Simulation summary

trigonal PbBeZn$_{2}$Se$_{4}$ in #156 was studied in PBEsol, where its E$_{f}$ equals -0.52 eV per atom.
monoclinic C$_{8}$H$_{20}$AsLiO$_{4}$ in #15 was studied in LC-ωPBE, where its total magnetic moment per atom equals 0.06 μB/atom.
α-As$_{2}$Te$_{3}$ (+1% [001] uniaxial strain) was studied in rev-vdW-DF2 (remark: doubtful: the gap is so narrow that the bands may be inverted), where its hole effective mass (harmonic mean over directions) equals 0.136 m₀. Experimentally, unstrained As2Te3 (C2/m) has a hole mass of 0.5 m_e.
tetragonal TlInAl$_{2}$Po$_{4}$ in #124 was studied in r2SCAN, where its E$_{f}$ equals -0.32 eV per atom.
orthorhombic AlMnSb$_{2}$O$_{8}$ in #65 was studied in PET-OMat-S (machine-learned potential) (remark: without LO-TO splitting), where its maximum zone-center phonon frequency (no LO-TO splitting) equals 736 cm⁻¹.
Within PBEsol, monoclinic Mg$_{5}$CoS$_{6}$ in #12 is found to have a mean density of states in a window of roughly ±0.4 eV centred on E$_{F}$ of 0.451 states/eV per atom, a spin polarization near the Fermi level of -46.37 % and a largest local spin magnetic moment μ$_{spin}$ of 2.213 μB.
Sc5Ag4Cd in P4/mmm was studied in HSE06, where its mean density of states in a window of roughly ±0.2 eV centred on E$_{F}$ equals 0.588 states/eV per atom.
tetragonal ordered AlP$_{0.5}$As$_{0.5}$ in #115 (at the lattice parameters of Ga$_{2}$PAs) was studied in GFN1-xTB (tight binding), where its minimum optical phonon frequency ω$_{min}$ at the Γ point (imaginary modes negative) equals 69.14 cm⁻¹.
Within PBEsol, tetragonal Fe$_{2}$Co$_{3}$Cu$_{3}$ in #115 (-2% [110] uniaxial strain) is found to have a cell volume per atom of 10.9 Å³ per atom.
monoclinic CH$_{7}$N$_{7}$O$_{4}$ in #7 was studied in LDA (remark: doubtful), where its hole effective mass (harmonic mean over directions) equals 5.551 m₀.
tetragonal Fe$_{5}$Ga in #123 was studied in BLYP, where its total magnetic moment per atom equals 1.78 μB/atom.
Within vdW-DF3-opt2, cubic CdO in #225 (uniaxial [001] strain of -4.5%, laterally clamped) is found to have a mean density of states in a window of roughly ±0.2 eV centred on E$_{F}$ of 0.144 states/eV per atom, an E$_{strain}$ of 20.86 meV/atom and a uniaxial stress (tension positive) of -12.05 GPa.